With DD-r2SCANH with spin-orbit coupling, we obtain for TiSn4O10 in P-1 an excess of the least direct gap over the band gap by DD-r2SCANH of 0.00 eV.

Calculations on Na<sub>2</sub>ThSe<sub>3</sub> in C2/m with DD-r2SCANH with spin-orbit coupling yield an excess of the least direct gap over the band gap by DD-r2SCANH of 0.04 eV.

With DD-r2SCANH with spin-orbit coupling, we obtain for Ba2Sc2O5 in Ima2 an excess of the least direct gap over the band gap by DD-r2SCANH of 0.00 eV.

With DD-r2SCANH with spin-orbit coupling, we obtain for LiSb<sub>2</sub>(PO<sub>4</sub>)<sub>3</sub> in P2<sub>1</sub>/c an excess of the least direct gap over the band gap by DD-r2SCANH of 0.00 eV.